Q: What does MS1 give for Br at the S position in ordered PtS0.5Se0.5Te (P-3m1) (1-in-6 replacement)?
A: The DOS near E_F (about ±0.4 eV) is 0.404 states/eV per atom.